Calculated properties

compound; system; method; remark; isotropic ¹¹⁵In hyperfine coupling [MHz]; principal ¹¹⁵In hyperfine value (smallest in size) [MHz]; principal ¹¹⁵In hyperfine value (middle in size) [MHz]; principal ¹¹⁵In hyperfine value (largest in size) [MHz]
reduced-density amorphous InGaZnO4 (ρ = 4.75 g cm⁻³); "In atom (neighbours O at 2.04, 2.07, 2.14, 2.16 and 2.30 Å; nearest metal Ga at 2.99 Å; 3.68 Å from the defect) at an O vacancy holding one H (charge 0; as H on metal; the missing O was bonded to 2 In and 1 Ga; nearest metals Ga at 1.7 Å, In at 2.7 Å, Zn at 3.3 Å, Ga at 3.3 Å and In at 3.4 Å)"; HSE06 on r2SCAN geometries; "not checked against measurements; a learned potential made the glass; this method's Ga and In couplings were 30 to 70% too small in two measured radicals; the isotropic part lacks core polarization"; 66.4; 64.6; 65.1; 69.3